Calculated properties

[r2SCAN] V6MnGa5 (Cmmm): electrons per atom (filled shells, V 3d) = 4.0, band centre from the Fermi level (filled shells, V 3d) = -1.81 eV, electrons per atom (filled shells, Mn 3d) = 5.7, band centre from the Fermi level (filled shells, Mn 3d) = -2.70 eV, electrons per atom (filled shells, Ga 4s) = 1.1, band centre from the Fermi level (filled shells, Ga 4s) = -7.39 eV
[r2SCAN] LaIr2Ge2 (I4/mmm): electrons per atom (filled shells, La 5d) = 2.2, band centre from the Fermi level (filled shells, La 5d) = -3.08 eV, electrons per atom (filled shells, La 4f) = 0.2, band centre from the Fermi level (filled shells, La 4f) = -2.20 eV, electrons per atom (filled shells, Ir 5d) = 8.0, band centre from the Fermi level (filled shells, Ir 5d) = -3.40 eV
[r2SCAN] LaCuGa (Pnma): electrons per atom (filled shells, Ga 4s) = 1.2, band centre from the Fermi level (filled shells, Ga 4s) = -6.19 eV, electrons per atom (filled shells, Ga 4p) = 2.3, band centre from the Fermi level (filled shells, Ga 4p) = -1.92 eV
[r2SCAN] Y2Ni3Ge2 (C2/m): electrons per atom (filled shells, Ge 4p) = 3.2, band centre from the Fermi level (filled shells, Ge 4p) = -3.24 eV
[r2SCAN] LaMgNiZn2 (Imm2): electrons per atom (filled shells, Zn 3d) = 10, band centre from the Fermi level (filled shells, Zn 3d) = -7.38 eV
[r2SCAN] Sr2PdPt3Ge4 (P-4m2): electrons per atom (filled shells, Pd 4d) = 9.3, band centre from the Fermi level (filled shells, Pd 4d) = -3.46 eV, electrons per atom (filled shells, Pt 5d) = 9.0, band centre from the Fermi level (filled shells, Pt 5d) = -3.78 eV, electrons per atom (filled shells, Ge 4s) = 1.5, band centre from the Fermi level (filled shells, Ge 4s) = -8.93 eV
[r²SCAN+rVV10] C6H13Cl3CoN2 (P2_1): electrons per atom (filled shells, C 2p) = 2.8, band centre from the valence band top (filled shells, C 2p) = -6.07 eV, electrons per atom (filled shells, Cl 3p) = 5.6, band centre from the valence band top (filled shells, Cl 3p) = -2.57 eV
[r2SCAN] Y2Cu3Ga (Fmmm): electrons per atom (filled shells, Ga 4p) = 2.8, band centre from the Fermi level (filled shells, Ga 4p) = -2.14 eV
[r2SCAN] YBi2O4Cl (P4/mmm): electrons per atom (filled shells, O 2p) = 5.0, band centre from the valence band top (filled shells, O 2p) = -2.26 eV, electrons per atom (filled shells, Cl 3p) = 5.6, band centre from the valence band top (filled shells, Cl 3p) = -1.98 eV
[r2SCAN] CrIrP (Pnma): electrons per atom (filled shells, Cr 3d) = 5.0, band centre from the Fermi level (filled shells, Cr 3d) = -2.46 eV, electrons per atom (filled shells, Ir 5d) = 7.9, band centre from the Fermi level (filled shells, Ir 5d) = -4.36 eV, electrons per atom (filled shells, P 3p) = 3.6, band centre from the Fermi level (filled shells, P 3p) = -6.31 eV
[r2SCAN] Ta4AlB10 (P6/mmm): electrons per atom (filled shells, Ta 5d) = 3.9, band centre from the Fermi level (filled shells, Ta 5d) = -4.89 eV, electrons per atom (filled shells, Al 3p) = 1.4, band centre from the Fermi level (filled shells, Al 3p) = -9.02 eV, electrons per atom (filled shells, B 2p) = 2.6, band centre from the Fermi level (filled shells, B 2p) = -6.61 eV
[r2SCAN] TaNbIr2Ge2 (Pm): electrons per atom (filled shells, Ge 4s) = 1.4, band centre from the valence band top (filled shells, Ge 4s) = -8.91 eV, electrons per atom (filled shells, Ge 4p) = 3.0, band centre from the valence band top (filled shells, Ge 4p) = -3.14 eV
[r2SCAN] CeAu2Si2 (I4/mmm): electrons per atom (filled shells, Si 3p) = 3.0, band centre from the Fermi level (filled shells, Si 3p) = -3.99 eV
[r2SCAN] Ti5Ga2Al (I4/mmm): electrons per atom (filled shells, Ti 3d) = 2.9, band centre from the Fermi level (filled shells, Ti 3d) = -1.28 eV, electrons per atom (filled shells, Ga 4s) = 1.1, band centre from the Fermi level (filled shells, Ga 4s) = -6.89 eV, electrons per atom (filled shells, Ga 4p) = 2.4, band centre from the Fermi level (filled shells, Ga 4p) = -3.19 eV
[r2SCAN] Ni2TiSn (Fm-3m): electrons per atom (filled shells, Sn 5p) = 3.3, band centre from the Fermi level (filled shells, Sn 5p) = -4.20 eV
[r²SCAN+U] KUTiO5 (C2/c): electrons per atom (filled shells, Ti 3d) = 2.0, band centre from the valence band top (filled shells, Ti 3d) = -3.42 eV, electrons per atom (filled shells, O 2p) = 4.7, band centre from the valence band top (filled shells, O 2p) = -2.85 eV
[r2SCAN] Tl2Zn3TcF12 (R-3m): electrons per atom (filled shells, Tl 6s) = 1.9, band centre from the valence band top (filled shells, Tl 6s) = -2.96 eV, electrons per atom (filled shells, Tl 6p) = 0.4, band centre from the valence band top (filled shells, Tl 6p) = -3.32 eV, electrons per atom (filled shells, Zn 3d) = 9.9, band centre from the valence band top (filled shells, Zn 3d) = -3.54 eV
[r2SCAN] Lu2MnO2Se2 (P-4m2): electrons per atom (filled shells, O 2p) = 4.9, band centre from the valence band top (filled shells, O 2p) = -3.70 eV, electrons per atom (filled shells, Se 4p) = 4.9, band centre from the valence band top (filled shells, Se 4p) = -2.36 eV
[r2SCAN] TiMnFe2 (P4/mmm): electrons per atom (filled shells, Ti 3d) = 3.0, band centre from the Fermi level (filled shells, Ti 3d) = -2.06 eV, electrons per atom (filled shells, Mn 3d) = 5.7, band centre from the Fermi level (filled shells, Mn 3d) = -2.20 eV, electrons per atom (filled shells, Fe 3d) = 6.8, band centre from the Fermi level (filled shells, Fe 3d) = -2.36 eV
[r2SCAN] Hf6RhBi2 (P-62m): electrons per atom (filled shells, Hf 5d) = 3.1, band centre from the Fermi level (filled shells, Hf 5d) = -1.96 eV, electrons per atom (filled shells, Rh 4d) = 8.2, band centre from the Fermi level (filled shells, Rh 4d) = -3.45 eV, electrons per atom (filled shells, Bi 6s) = 1.5, band centre from the Fermi level (filled shells, Bi 6s) = -12.09 eV
[r²SCAN+U] Ra2LaCu2CoO7 (Pmmm): electrons per atom (filled shells, Co 3d) = 7.1, band centre from the valence band top (filled shells, Co 3d) = -3.63 eV, electrons per atom (filled shells, O 2p) = 5.1, band centre from the valence band top (filled shells, O 2p) = -2.36 eV
[r2SCAN] Mn2PdTe4 (C2/m): electrons per atom (filled shells, Te 5p) = 4.5, band centre from the Fermi level (filled shells, Te 5p) = -3.20 eV
[r²SCAN+rVV10] Ba5Sn2Bi5 (C2/m): electrons per atom (filled shells, Ba 5p) = 6.0, band centre from the Fermi level (filled shells, Ba 5p) = -14.23 eV, electrons per atom (filled shells, Sn 5s) = 1.7, band centre from the Fermi level (filled shells, Sn 5s) = -7.25 eV, electrons per atom (filled shells, Sn 5p) = 2.9, electrons per atom (filled shells, Bi 6s) = 1.8
[r2SCAN] RhIrAl2 (Fm-3m): electrons per atom (filled shells, Rh 4d) = 8.5, band centre from the Fermi level (filled shells, Rh 4d) = -3.77 eV, electrons per atom (filled shells, Ir 5d) = 8.2, band centre from the Fermi level (filled shells, Ir 5d) = -3.97 eV, electrons per atom (filled shells, Al 3p) = 2.1, band centre from the Fermi level (filled shells, Al 3p) = -5.30 eV